Calculated properties

gaseous HfCl2(NH2)2⁻, doublet, anion of: diamidodichlorohafnium by ωB97X-D3(BJ) → Hirshfeld partial charge on hafnium 0.35 e, partial charge per Cl atom (Hirshfeld) -0.39 e, Hirshfeld partial charge of each amido group -0.28 e, Hirshfeld spin density on Hf 0.89, Hirshfeld spin density on each chlorine atom 0.03, sum of Hirshfeld atomic spin populations within each NH2 ligand 0.03
bare Ru(0001), etch step CF4(g) → CF3 (on 1 Ru) + F (on 3 Ru) (CF4 breaking its C-F bond), 1.01 nm² cell by rev-vdW-DF2//r2SCAN+rVV10 (remark: not checked against measurements) → pre-reaction adsorption energy, negative for a bound state -0.13 eV, product energy with respect to the separated reactants -0.76 eV
wurtzite Zn0.67Mg0.33O with Y on 12.5% of the cation sites and compensating vacancies on 6.25% of the cation sites, stress-free, one quasi-random Zn23Mg16Y6O48 cell by DFT (PBEsol) (remark: not checked against measurements) → v<sub>L</sub> along c at constant D 5.92 km s⁻¹
hydrogenated amorphous silicon carbide (SiC:H) with 42% H (modelled as Si40C44H60), one HF molecule, at one cell's bottleneck, centred 1.68 Å from the nearest atom of the undisturbed glass, closest contact H to H 1.30 Å by transition-state theory on r2SCAN+rVV10 (remark: not checked against measurements; the glass is a bond-switching model; uncertain by an order of magnitude or more; a real film may be far more permeable) → log10 P at 200 °C for that cell (dilute-gas permeability P in mol/(m·s·Pa)) -18.6, log10 P at 400 °C for that cell (dilute-gas permeability P in mol/(m·s·Pa)) -17.5
gas-phase reaction RhCl(PF3)2 + H2 → RhH(PF3)2 + HCl by r2SCAN-D4//PBE0-D3(BJ) (remark: not checked against measurements) → ΔH_298K for the reaction 103.6 kJ/mol
H-covered Si(001)-2×1, strained by −3.0% in its plane, reaction SiCl2(g) + H* → SiHCl2* (insertion in a surface bond) at a surface Si atom, 2.22 nm² cell by transition-state theory on r2SCAN+rVV10 (remark: not checked against measurements) → log10(rate/s⁻¹) per free site from the gas at 1 Torr, 400 °C 1.2, log10(rate/s⁻¹) per free site from the gas at 1 Torr, 600 °C 1.3, log10(rate/s⁻¹) per free site from the gas at 1 Torr, 800 °C 1.4, log10(rate/s⁻¹) per free site from the gas at 1 Torr, 1000 °C 1.5, log10 of the surface reaction rate constant in s⁻¹, starting from the adsorbed state, at 400 °C 8.8, log10 of the surface reaction rate constant in s⁻¹, starting from the adsorbed state, at 600 °C 9.7
AlAs (aluminum arsenide) [#216], Ge substituting for Al at the (110) antiphase boundary, after shear displacement parallel to the boundary plane, starting from the ideal structure, defect charge q = +1 by r2SCAN meta-GGA → distance between germanium and its closest atom, for Ge on the site nearest the fault plane 2.459 Å, Ge nearest-neighbour distance far from the fault plane 2.455 Å
gas-phase ion-pair formation e⁻ + AlH3(NHMe2) → AlH3⁻ + HNMe2⁺ + e⁻ by CCSD(T)//ωB97X-D3(BJ) (remark: not checked against measurements) → thermochemical onset at 0 K 9.31 eV
gaseous AsH2(NMe2), name: (dimethylamino)arsine by B2GP-PLYP-D3(BJ)//ωB97X-D3(BJ) (remark: not checked against measurements; the ion is at best metastable) → adiabatic electron affinity E<sub>ea</sub> -0.75 eV, VDE of the anion 0.33 eV
hydrogen-passivated silicon (001) 2×1 surface with one buried C atom just under the reaction site, reaction BH3(g) + H* → BH2* + H2(g) (exchange with a surface group; the two bonds swap partners) at a surface Si atom, lateral cell area of 2.36 nm² by r2SCAN+rVV10 → ΔZPE of reaction (separated reactants → separated products) -0.08 eV
amorphous InGaZnO<sub>4</sub>, Zn atom (with a share of the trapped electrons; neighbours O at 1.97, 1.98 and 2.09 Å; nearest metal In at 2.58 Å; 1.84 Å from the defect) at an O vacancy (charge 0; the missing O was bonded to 2 In and 2 Zn; nearest metals In at 1.7 Å, Zn at 1.8 Å, In at 2.4 Å, Ga at 3.0 Å and Zn at 3.5 Å) by r2SCAN ΔSCF (remark: not checked against measurements; a learned potential made the glass; includes a lasting rearrangement of the glass) → zinc 2p core-level binding energy minus its mean value in the film without defects -0.39 eV
adsorbed PF<sub>3</sub> on hydroxylated alpha-Al<sub>2</sub>O<sub>3</sub>(0001), 15.3 bridging OH/nm², 0.73 intact molecules per nm² by r2SCAN+rVV10 (remark: not checked against measurements) → adsorption energy, negative when adsorption is favourable -0.50 eV